compound	space group	case	method	total magnetic moment difference (cell with one vacancy minus perfect cell) [μ_B]
In5SnSb3Te	P1	neutral tellurium vacancy	HSE06+D3	0.00